Calculated properties

At the GFN1-xTB (tight binding) level, SnPt3S2Se6 in P3m1, No. 156 shows a density of states within about 0.4 eV of the Fermi level of 0.436 states/eV per atom.
According to r2SCAN, zinc at the gold position in SrAuSi3 (strontium gold silicide) in I4mm, No. 107 (1 in 5) has a density of states within about 0.4 eV of the Fermi level of 0.235 states/eV per atom.
According to PBE, gallium at the silicon position in α-molybdenum disilicide (1 in 18) (remark: doubtful) has a density of states within about 0.4 eV of the Fermi level of 0.172 states/eV per atom.
According to revTPSS, CoNiSi4 (cobalt nickel silicide) in P4/mmm, No. 123 has a density of states within about 0.4 eV of the Fermi level of 0.197 states/eV per atom.
At the revTPSS level, N substituting for C in Si4GeC3 in P-43m (8.33% N) shows a density of states within about 0.4 eV of the Fermi level of 0.063 states/eV per atom.
According to r2SCAN, a neutral vacant tungsten site (site 1 of 2) in WRuN2 (tungsten ruthenium nitride) in P3m1, No. 156 (32-atom cell) has a density of states within about 0.4 eV of the Fermi level of 0.529 states/eV per atom.
At the LAK level, a neutral vacant yttrium site in YIn3N4 (yttrium indium nitride) in Pm-3m, No. 221 (32-atom cell) shows a density of states within about 0.4 eV of the Fermi level of 0.568 states/eV per atom.
According to PBEsol, Al substituting for Co (site 1 of 4) in MnCo7 in R-3m (1 in 28) has a density of states within about 0.4 eV of the Fermi level of 1.297 states/eV per atom, a spin polarisation near the Fermi level of -57.54 %, a net spin moment of the cell of 56.8 μB and a largest spin moment on one atom of 2.684 μB.
At the PBE level, neutral interstitial carbon in TiNbAlC (titanium niobium aluminum carbide) in P-3m1, No. 164 (32-atom cell) shows a density of states within about 0.4 eV of the Fermi level of 0.388 states/eV per atom.
According to PBE+D3(BJ), vanadium at the molybdenum position in TaMoS4 (tantalum molybdenum sulfide) in P-6m2, No. 187 (under +1% of biaxial strain in the (0001) plane, 1 in 4) has a density of states within about 0.4 eV of the Fermi level of 0.447 states/eV per atom.
At the PBE level, ordered Ta0.5Nb0.5Al3 in P4/mmm, No. 123 shows a density of states within about 0.4 eV of the Fermi level of 0.168 states/eV per atom.
According to PBEsol, a neutral vacant germanium site in GST124 (GeSb2Te4) in R-3m, No. 166 (28-atom cell) has a density of states within about 0.4 eV of the Fermi level of 0.447 states/eV per atom.
At the PBEsol level, a neutral vacant nitrogen site (site 3 of 4) in Ta5NbN6 (tantalum niobium nitride) in Pmm2, No. 25 (24-atom cell) shows a density of states within about 0.4 eV of the Fermi level of 0.256 states/eV per atom.
According to PBEsol, neutral antisite zirconium on the palladium sublattice (7-fold site) in ordered Zr0.5Ti0.5PdSi2 in Pm, No. 6 (32-atom cell) has a density of states within about 0.4 eV of the Fermi level of 0.501 states/eV per atom.
According to PBE, a neutral vacant titanium site (next to 3 C and 3 N) in Ti3CN2 in P-3m1, No. 164 (24-atom cell) has a density of states within about 0.4 eV of the Fermi level of 0.254 states/eV per atom.
At the r2SCAN+rVV10 level, Hf6C5N in C2/m shows a density of states within about 0.4 eV of the Fermi level of 0.127 states/eV per atom.